Formula  System  Theory  Shortest Cl-Ru distance [Å]  Shortest Cl-Al distance [Å]  Bader charge of the Cl solute [e]  Expansion normal to the boundary, relative to the clean one [Å]
RuAl (CsCl structure) Σ3 (111)[1-10] STGB containing Cl substituted for Ru  1.62 solute atoms per nm²  r2SCAN  2.27  2.34  -0.95  0.07